Simulation summary

Q: What does r2SCAN+rVV10 give for LiO₉P₃Pb in P1̄?
A: The modulus of rigidity is 29 GPa and the elastic modulus is 75 GPa.

Q: What does HSEsol give for wurtzite BeO in P63mc (remark: without LO-TO splitting)?
A: The highest phonon wavenumber at q = 0 (without LO–TO splitting) is 907 cm⁻¹.
Measurements on BeO (P63mc) find a highest zone-centre phonon of 1097 cm⁻¹ (bromellite, Raman).